Calculated properties

compound & symmetry & case & functional & remark & result \\
\hline
one F atom on free-standing graphene with a single C vacancy whose 3 rim atoms are replaced by N & - & at the penetration transition state & r2SCAN+rVV10 & - & net spin moment 0.00 μB \\
monoclinic ZrO$_2$ & P2$_1$/c, no. 14 & $\mathrm{Ni_{Zr}}$, charge 0, spin 1, about C1 symmetry, nucleus: O with 1 Ni at 1.87 Å and 2 Zr at 2.06 to 2.14 Å, 1.87 Å from the atom with the most spin & DD-PBE0 on HSE06 geometries & a lower, rearranged state exists & isotropic ¹⁷O hyperfine coupling a -3.96 MHz; axial ¹⁷O hyperfine coupling b (A∥ = a + 2b) 2.40 MHz; quadrupole coupling eQVzz/h of ¹⁷O -5.72 MHz; net spin on the atom (in its Voronoi cell) -0.021 electrons \\
gas-phase adduct of WOF$_4$ with H$_2$O$_2$ preceding protonolysis to WO(OOH)F$_3$ and HF & - & spin-zero state & ωB97X-D3(BJ) & - & W-F distance (bond that the reaction breaks) 1.89 Å; W-F Mayer bond order (bond that the reaction breaks) 0.90; H-O distance (bond that the reaction breaks) 0.98 Å; H-O Mayer bond order (bond that the reaction breaks) 0.95; W-O distance (bond that the reaction forms) 2.42 Å; W-O Mayer bond order (bond that the reaction forms) 0.26 \\
α-GaN & - & $\mathrm{N_{i}}$–$\mathrm{B_{Ga}}$ pair, charge -1, Cs symmetry, local vibrational mode: the 3rd highest of 10, shared by the defect's N and B & DFT (r2SCAN) & - & share of the mode's kinetic energy (on the defect's B) 0.29; share of the mode's kinetic energy (on the defect's N) 0.21; share of the mode's kinetic energy (on an N 1.65 Å from the defect's B) 0.19; share of the mode's kinetic energy (on an N 1.48 Å from the defect's N) 0.10; share of the mode's kinetic energy (on an N 1.69 Å from the defect's B) 0.08; share of the mode's kinetic energy (on an N 1.70 Å from the defect's B) 0.07 \\
diamond cubic Si & Fd-3m, no. 227 & $\mathrm{O_{i}}$–$\mathrm{F_{i}}$ pair, total magnetization (μB): 0 for q = +1, 1 for q = 0 & hybrid DFT (HSE06) & one charge is never the lowest (negative U); from an extrapolated curve; such values missed their lab check & relaxation energy (charge 0, from the geometry of charge +1) 0.27 eV; Huang Rhys factor (charge 0, from the geometry of charge +1) 13 \\
reaction Si3H8* → SiH3SiH2* + SiH3* on Si-terminated CoSi2(111) precovered with 0.7 iPr-dad per nm² & - & 1.49 nm² cell, iPr-dad: 1,4-diisopropyl-1,4-diazabutadiene & rev-vdW-DF2 & not checked against measurements & reaction energy (each species adsorbed separately) -1.53 eV \\
a-In-Ga-O (cation ratio In:Ga = 2:1) & - & O atom (bonded to 4 In; 3.56 Å from the defect) at an O vacancy (charge +2; the missing O was bonded to 4 In; nearest metals In at 2.3 Å, In at 2.3 Å, In at 2.5 Å, In at 2.7 Å and Ga at 3.8 Å) & DFT (r2SCAN) & such values missed their lab check; a learned potential made the glass & quadrupole coupling C_Q of ¹⁷O 2.85 MHz; field-gradient asymmetry η 0.39 \\
Mo$_2$C & Pbcn, no. 60 & V_Mo–N complex, N coordinated to 5 Mo, host C displaced off-site, vacancy formation energy included, N from NH$_3$ releasing H$_2$, removed Mo referenced to elemental Mo & DFT (r2SCAN) & not checked against measurements & solution energy (without zero-point energy) 3.12 eV; solution energy (with zero-point energy) 2.70 eV \\
adsorbate-free β-Si$_3$N$_4$(0001) & - & B atom (in BF2; bonded to 2 F, and to N of the surface) of reacted BF3 (split into BF2 (on N and Si) and F (on Si)), coverage 0.67 × 10¹⁴ cm⁻² & r2SCAN ΔSCF on r2SCAN+rVV10 geometries & not checked against measurements; the surface is metastable, as it has a lower form; other products may be lower; less sure, as electrons probably drifted into a level that the hole pulls down & core-level B 1s binding-energy shift (relative to B bonded to 3 F in gaseous BF3) -2.80 eV; final-state (screening) part of the B 1s shift (relative to B bonded to 3 F in gaseous BF3) -3.20 eV \\
CHCC adsorbate on D0₂₃-type ZrAl$_3$(110), Al termination & - & - & rev-vdW-DF2 & - & net Bader charge on the adsorbate -2.48 e; work function change on adsorption (one adsorbate per 1.47 nm²) 0.00 eV; highest harmonic wavenumber of the adsorbate 2946 cm-1 \\
gas-phase ligand exchange between NiCl$_2$ and Ga(CH$_3$)$_3$ to form Ni(CH$_3$)Cl and Ga(CH$_3$)$_2$Cl & - & - & collision-limit rate theory on PW6B95-D3(BJ)//ωB97X-D3(BJ) & not checked against measurements; no saddle was found, and the real rate may be far lower; the pair may be trapped as a complex & log10 of an upper bound on the rate constant in cm³ molecule⁻¹ s⁻¹ (100 °C, high-pressure limit) -9.7; log10 of an upper bound on the rate constant in cm³ molecule⁻¹ s⁻¹ (200 °C, high-pressure limit) -9.6; log10 of an upper bound on the rate constant in cm³ molecule⁻¹ s⁻¹ (300 °C, high-pressure limit) -9.5; log10 of an upper bound on the rate constant in cm³ molecule⁻¹ s⁻¹ (400 °C, high-pressure limit) -9.5 \\
Ge–Ge bond cleavage in Ge(GeH$_3$)$_2$(OH)-GeH$_3$ (Ge cluster model) by H2O, assisted by H$_3$PO$_4$, in aqueous solution & - & direct reaction in 1 M etchant without forming an adduct, 3 extra explicit solvent waters & LC-ωPBE-D3(BJ)/SMD//B3LYP-D4 & this method missed its lab check; the change with temperature is unreliable; ωB97M-V's barriers for Ge and SiGe are far above those from measured etch rates & log10 of the Eyring rate per bond in s⁻¹ (80 °C, 1 mol/L of etchant) -11.7; log10 of the Eyring rate per bond in s⁻¹ (160 °C, 1 mol/L of etchant) -9.0 \\
cubic Sc$_2$O$_3$ & - & $\mathrm{Rh_{Sc}}$, substitutional site 8a, coordination number 6 with O ligands, mean bond length at the site 2.12 Å & hybrid DFT (HSE06) & - & distance from the Rh atom to its nearest neighbour, O (charge -1) 2.13 Å; displacement of the Rh atom from the lattice site (charge -1) 0.00 Å; distance from the Rh atom to its nearest neighbour, O (charge -2) 2.36 Å; displacement of the Rh atom from the lattice site (charge -2) 0.01 Å; distance from the Rh atom to its nearest neighbour, O (charge -4) 2.05 Å; displacement of the Rh atom from the lattice site (charge -4) 1.22 Å \\
amorphous mixed oxide of indium, gallium and zinc in the atomic proportions 4:1:1 & - & In atom (bonded to 5 O at 2.06 to 2.52 Å), no defects, quench #6 & DFT (r2SCAN) & such values missed their lab check, which had only other elements; a learned potential made the glass & quadrupole coupling C_Q of ¹¹⁵In -204 MHz; field-gradient asymmetry η 0.72 \\
surface reaction HCOOH_ads → CHOH_ads + O_ads on Ru(0001) with 5.9 × 10¹⁴ cm⁻² of preadsorbed CH$_3$ & - & A = 1.02 nm² & r2SCAN+rVV10//rev-vdW-DF2 & the same calculation in rev-vdW-DF2 missed its lab check on clean surfaces' barriers; any barrier to entering the layer is left out & energy of the transition state relative to the gas-phase reactant 0.08 eV \\
amorphous mixed oxide of indium, gallium and zinc in the atomic proportions 10:1:1 & - & In atom (bonded to 5 O; 3.32 Å from the defect) at interstitial H (charge -1; as H on metal; nearest metals Ga at 1.6 Å, In at 2.9 Å, In at 3.1 Å, Zn at 3.2 Å and In at 3.3 Å) & DFT (r2SCAN) & such values missed their lab check, which had only other elements; a learned potential made the glass; the structure isn't a minimum in HSE06; usually not the lowest form at this charge & quadrupole coupling C_Q of ¹¹⁵In 303 MHz; field-gradient asymmetry η 0.68 \\